Calculated properties

Al₁₁Hf₅ (P4mm, #99)
functional: r2SCAN
Hf 5d projected DOS at the Fermi level (states/eV per Hf atom): 0.59
Al 3p projected DOS at the Fermi level (states/eV per Al atom): 0.13

Zr5TaC6 (C2/m)
functional: r2SCAN
Zr 4d projected DOS at the Fermi level (states/eV per Zr atom): 0.17
Ta 5d projected DOS at the Fermi level (states/eV per Ta atom): 0.20
C 2p projected DOS at the Fermi level (states/eV per C atom): 0.16

In₃Pd₂Sr (Cmcm, #63)
functional: r2SCAN
Sr 4d projected DOS at the Fermi level (states/eV per Sr atom): 0.43
Pd 4d projected DOS at the Fermi level (states/eV per Pd atom): 0.27
In 5s projected DOS at the Fermi level (states/eV per In atom): 0.051
In 5p projected DOS at the Fermi level (states/eV per In atom): 0.43

GaFe₂La (Pmma, #51)
functional: r2SCAN
La 5d projected DOS at the Fermi level (states/eV per La atom): 0.61
La 4f projected DOS at the Fermi level (states/eV per La atom): 0.086
Fe 3d projected DOS at the Fermi level (states/eV per Fe atom): 0.47
Ga 4s projected DOS at the Fermi level (states/eV per Ga atom): 0.038
Ga 4p projected DOS at the Fermi level (states/eV per Ga atom): 0.37

AuV₆As (Pm3̄, #200)
functional: r2SCAN
V 3d projected DOS at the Fermi level (states/eV per V atom): 0.60
Au 5d projected DOS at the Fermi level (states/eV per Au atom): 0.077
As 4s projected DOS at the Fermi level (states/eV per As atom): 0.007
As 4p projected DOS at the Fermi level (states/eV per As atom): 0.058

Mg₅SrGe₂ (Immm, #71)
functional: r2SCAN
Sr 4d projected DOS at the Fermi level (states/eV per Sr atom): 0.39
Ge 4s projected DOS at the Fermi level (states/eV per Ge atom): 0.036
Ge 4p projected DOS at the Fermi level (states/eV per Ge atom): 0.33

Co₄TaYB₄ (P4/mmm, #123)
functional: r2SCAN
Y 4d projected DOS at the Fermi level (states/eV per Y atom): 0.39
Ta 5d projected DOS at the Fermi level (states/eV per Ta atom): 0.88
Co 3d projected DOS at the Fermi level (states/eV per Co atom): 0.73
B 2p projected DOS at the Fermi level (states/eV per B atom): 0.15

CaPd4Ga2 (P42/mnm)
functional: r2SCAN
Ca 3d projected DOS at the Fermi level (states/eV per Ca atom): 0.29
Pd 4d projected DOS at the Fermi level (states/eV per Pd atom): 0.23
Ga 4s projected DOS at the Fermi level (states/eV per Ga atom): 0.094
Ga 4p projected DOS at the Fermi level (states/eV per Ga atom): 0.44

SnAgY₂ (Amm2, #38)
functional: r2SCAN
Y 4d projected DOS at the Fermi level (states/eV per Y atom): 0.74
Ag 4d projected DOS at the Fermi level (states/eV per Ag atom): 0.052
Sn 5s projected DOS at the Fermi level (states/eV per Sn atom): 0.007
Sn 5p projected DOS at the Fermi level (states/eV per Sn atom): 0.11

Ag₄Ca₂Ba₃ (C2/m, #12)
functional: r2SCAN
Ba 5d projected DOS at the Fermi level (states/eV per Ba atom): 1.00
Ca 3d projected DOS at the Fermi level (states/eV per Ca atom): 0.53
Ag 4d projected DOS at the Fermi level (states/eV per Ag atom): 0.026

PtNb₂S₅ (C2/m, #12)
functional: r2SCAN
Pt 5d projected DOS at the Fermi level (states/eV per Pt atom): 0.12
Nb 4d projected DOS at the Fermi level (states/eV per Nb atom): 0.25
S 3p projected DOS at the Fermi level (states/eV per S atom): 0.065

HfTi2C3 (Immm)
functional: r2SCAN
Hf 5d projected DOS at the Fermi level (states/eV per Hf atom): 0.081
Ti 3d projected DOS at the Fermi level (states/eV per Ti atom): 0.12
C 2p projected DOS at the Fermi level (states/eV per C atom): 0.14

Ba2Y3Sn4 (P21/c)
functional: r2SCAN
Ba 5d projected DOS at the Fermi level (states/eV per Ba atom): 0.17
Y 4d projected DOS at the Fermi level (states/eV per Y atom): 0.34
Sn 5s projected DOS at the Fermi level (states/eV per Sn atom): 0.007
Sn 5p projected DOS at the Fermi level (states/eV per Sn atom): 0.10

InZn₃Ir₂Ca₂ (Cm, #8)
functional: r2SCAN
Ca 3d projected DOS at the Fermi level (states/eV per Ca atom): 0.28
Ir 5d projected DOS at the Fermi level (states/eV per Ir atom): 0.41
Zn 3d projected DOS at the Fermi level (states/eV per Zn atom): 0.011
In 5s projected DOS at the Fermi level (states/eV per In atom): 0.071
In 5p projected DOS at the Fermi level (states/eV per In atom): 0.46

Al₃PtZr₂ (R3̄m, #166)
functional: r2SCAN
Zr 4d projected DOS at the Fermi level (states/eV per Zr atom): 0.57
Pt 5d projected DOS at the Fermi level (states/eV per Pt atom): 0.14
Al 3p projected DOS at the Fermi level (states/eV per Al atom): 0.10

Ir₂MnTi (Fm3̄m, #225)
functional: r2SCAN
Ti 3d projected DOS at the Fermi level (states/eV per Ti atom): 0.20
Mn 3d projected DOS at the Fermi level (states/eV per Mn atom): 0.069
Ir 5d projected DOS at the Fermi level (states/eV per Ir atom): 0.066

Mg₅Pr₄Ge₆ (Cmc2₁, #36)
functional: r2SCAN
Pr 5d projected DOS at the Fermi level (states/eV per Pr atom): 0.15
Ge 4s projected DOS at the Fermi level (states/eV per Ge atom): 0.004
Ge 4p projected DOS at the Fermi level (states/eV per Ge atom): 0.10

Ni₃CoSi₂ (Ibam, #72)
functional: r2SCAN
Co 3d projected DOS at the Fermi level (states/eV per Co atom): 1.06
Ni 3d projected DOS at the Fermi level (states/eV per Ni atom): 0.43
Si 3p projected DOS at the Fermi level (states/eV per Si atom): 0.15

PdCoCaSi₂ (I4̄m2, #119)
functional: r2SCAN
Ca 3d projected DOS at the Fermi level (states/eV per Ca atom): 0.29
Co 3d projected DOS at the Fermi level (states/eV per Co atom): 0.61
Pd 4d projected DOS at the Fermi level (states/eV per Pd atom): 0.18
Si 3p projected DOS at the Fermi level (states/eV per Si atom): 0.30

Ga₂CuRuLa (P4/nmm, #129)
functional: r2SCAN
La 5d projected DOS at the Fermi level (states/eV per La atom): 0.63
La 4f projected DOS at the Fermi level (states/eV per La atom): 0.091
Ru 4d projected DOS at the Fermi level (states/eV per Ru atom): 0.81
Cu 3d projected DOS at the Fermi level (states/eV per Cu atom): 0.11
Ga 4s projected DOS at the Fermi level (states/eV per Ga atom): 0.046
Ga 4p projected DOS at the Fermi level (states/eV per Ga atom): 0.47

Pt₂CaB (P6₂22, #180)
functional: r2SCAN
Ca 3d projected DOS at the Fermi level (states/eV per Ca atom): 0.29
Pt 5d projected DOS at the Fermi level (states/eV per Pt atom): 0.26
B 2p projected DOS at the Fermi level (states/eV per B atom): 0.41

Mg3Ag2Ga (P4/mmm)
functional: r2SCAN
Ag 4d projected DOS at the Fermi level (states/eV per Ag atom): 0.027
Ga 4s projected DOS at the Fermi level (states/eV per Ga atom): 0.099
Ga 4p projected DOS at the Fermi level (states/eV per Ga atom): 0.46

AgRh₃Hf₈ (P4/mmm, #123)
functional: r2SCAN
Hf 5d projected DOS at the Fermi level (states/eV per Hf atom): 0.52
Rh 4d projected DOS at the Fermi level (states/eV per Rh atom): 0.62
Ag 4d projected DOS at the Fermi level (states/eV per Ag atom): 0.048

RhYLa₂ (Pnma, #62)
functional: r2SCAN
La 5d projected DOS at the Fermi level (states/eV per La atom): 0.89
La 4f projected DOS at the Fermi level (states/eV per La atom): 0.082
Y 4d projected DOS at the Fermi level (states/eV per Y atom): 0.85
Rh 4d projected DOS at the Fermi level (states/eV per Rh atom): 0.24

CuNi₂Gd₂ (Immm, #71)
functional: r2SCAN
Gd 5d projected DOS at the Fermi level (states/eV per Gd atom): 0.93
Gd 4f projected DOS at the Fermi level (states/eV per Gd atom): 0.034
Ni 3d projected DOS at the Fermi level (states/eV per Ni atom): 0.39
Cu 3d projected DOS at the Fermi level (states/eV per Cu atom): 0.12

Co₃W₃N (Fd3̄m, #227)
functional: r2SCAN
W 5d projected DOS at the Fermi level (states/eV per W atom): 0.59
Co 3d projected DOS at the Fermi level (states/eV per Co atom): 0.68
N 2p projected DOS at the Fermi level (states/eV per N atom): 0.067

UTe₄Cl₆ (C2/m, #12)
functional: r²SCAN+rVV10
U 6d projected DOS at the Fermi level (states/eV per U atom): 0.004
U 5f projected DOS at the Fermi level (states/eV per U atom): 3.33
Te 5s projected DOS at the Fermi level (states/eV per Te atom): 0.002
Te 5p projected DOS at the Fermi level (states/eV per Te atom): 0.37
Cl 3p projected DOS at the Fermi level (states/eV per Cl atom): 0.060

La4Ni3Pb4 (R3)
functional: r2SCAN
La 5d projected DOS at the Fermi level (states/eV per La atom): 0.82
La 4f projected DOS at the Fermi level (states/eV per La atom): 0.088
Ni 3d projected DOS at the Fermi level (states/eV per Ni atom): 0.55
Pb 6s projected DOS at the Fermi level (states/eV per Pb atom): 0.045
Pb 6p projected DOS at the Fermi level (states/eV per Pb atom): 0.33

Fe₄MoHf (F4̄3m, #216)
functional: r2SCAN
Hf 5d projected DOS at the Fermi level (states/eV per Hf atom): 0.56
Mo 4d projected DOS at the Fermi level (states/eV per Mo atom): 1.71
Fe 3d projected DOS at the Fermi level (states/eV per Fe atom): 0.52

Li₄P₃ (Pnma, #62)
functional: r2SCAN
P 3p projected DOS at the Fermi level (states/eV per P atom): 0.19

CdNi₃N (Pm3̄m, #221)
functional: r2SCAN
Ni 3d projected DOS at the Fermi level (states/eV per Ni atom): 0.62
Cd 4d projected DOS at the Fermi level (states/eV per Cd atom): 0.005
N 2p projected DOS at the Fermi level (states/eV per N atom): 0.43

Al₂GaMg₈ (Immm, #71)
functional: r2SCAN
Ga 4s projected DOS at the Fermi level (states/eV per Ga atom): 0.057
Ga 4p projected DOS at the Fermi level (states/eV per Ga atom): 0.43
Al 3p projected DOS at the Fermi level (states/eV per Al atom): 0.47